Simulation summary

| formula | symmetry | case | method | net spin on all the Cu atoms [electrons] | net spin on all the O atoms [electrons] | net spin on all the Si atoms [electrons] | net spin on all the Zr atoms [electrons] |
|---|---|---|---|---|---|---|---|
| α-quartz SiO2 | P3221 | Zr on Si's site next to interstitial Cu, charge +2, spin 1/2, about C1 symmetry | PBEsol on HSE06 geometries | 0.61 | 0.39 | 0.01 | 0.00 |